a-SiO2 with an OH site density of 4.1 sites/nm², reaction O-H* + Hf(NMe2)4 → O-Hf(NMe2)3* + HNMe2 (Hf(NMe2)4 = tetrakis(dimethylamido)hafnium) at a full inhibitor layer of CF3COOH (bound by CF3COOH + OH* → C2O2F3* + H2O; 3.4 per nm²), lateral cell area 1.45 nm², under 10 Pa of gas | transition-state theory on ωB97M-V//r2SCAN+rVV10 (remark: not checked against measurements; from a constrained structure, not a true saddle; one patch of a glass that a learned potential made; the slab has a lower form; with estimated vibrations) | log₁₀ of the net reaction rate per surface site (s⁻¹) at 150 °C, side reactions ignored: -5.5 | log₁₀ of the net reaction rate per surface site (s⁻¹) at 250 °C, side reactions ignored: -5.5 | log₁₀ of the net reaction rate per surface site (s⁻¹) at 350 °C, side reactions ignored: -5.4